Q: What does DFT-HSE06 give for the rhombohedral MgSc2O (11-20) surface (space group R3m, #160) (4.8 Å thick layer)?
A: The vacuum work function is 3.22 eV.

Task: estimate the DFT-r2SCAN result for the (110) surface of Ir2ZnGa (space group P4/mmm) (10.6 Å film).
Answer: vacuum work function 5.05 eV

Q: What does r2SCAN+SOC give for the tetragonal SrPtGa3 (100) surface (space group I4mm, #107) (6.5 Å thick layer)?
A: The vacuum work function is 3.81 eV.

Q: What does DFT (LDA) give for the tetragonal Zr2InAl (100) surface (space group I-4m2, #119) (4.1 Å thick layer)?
A: The vacuum work function is 4.06 eV.

Q: What does HLE17 give for I_S (site 3 of 3) in a sheet of Zr4S7Se (1/21 substitution) (remark: doubtful)?
A: The vacuum work function is 6.32 eV.

Task: estimate the DFT-PBEsol result for the tetragonal Zr4Ag (101) surface (space group I4/m, #87) (3.6 Å thick layer).
Answer: vacuum work function 3.43 eV

Q: What does DFT-r2SCAN give for the tetragonal Cu8P (100) surface (space group I4/mmm, #139) (7.6 Å thick layer)?
A: The vacuum work function is 4.47 eV.

Task: estimate the DFT-PBEsol result for the hexagonal Ca3RhIn3Ge2 (10-10) surface (space group P-62m, #189) (6.3 Å thick layer).
Answer: vacuum work function 3.55 eV

Q: What does DFT (LDA) give for the (101) surface of CrSi (space group P4/nmm) (10.3 Å film)?
A: The vacuum work function is 4.95 eV.
As measured, CrSi (P213) has a work function of 3.47 eV (298 K).

Task: estimate the DFT-PBEsol result for a (110)-cut slab of Ti2MoMn3 (~8 Å thick).
Answer: vacuum work function 4.69 eV

Q: What does DFT-HSE06 give for a (11-20)-cut slab of RuCo2PtAl4 (approximately 8 Å thick, {110} in cubic notation, with germanium replacing the outermost aluminum)?
A: The vacuum work function is 4.88 eV.

Task: estimate the DFT-r2SCAN result for the hexagonal Ta4CN3 (11-20) surface (space group P-6m2, #187) (7.4 Å thick layer).
Answer: vacuum work function 4.57 eV

Q: What does DFT-r2SCAN give for the monoclinic Sc5HfN6 (010) surface (space group C2/m, #12) (4.7 Å thick layer) (remark: doubtful)?
A: The vacuum work function is 2.63 eV.

Task: estimate the DFT-r2SCAN result for the (10-10) surface of MgAu4Zn2Al (space group R-3m) (6.5 Å film).
Answer: vacuum work function 4.31 eV

Q: What does DFT-HSE06 give for a (0001) film of Pt2In3 (about 11 Å thick, with Sn for the outermost In)?
A: The vacuum work function is 4.29 eV.

Q: What does DFT-PBEsol give for the tetragonal Mg2Rh3In (110) surface (space group P4/mmm, #123) (8.9 Å thick layer)?
A: The vacuum work function is 4.40 eV.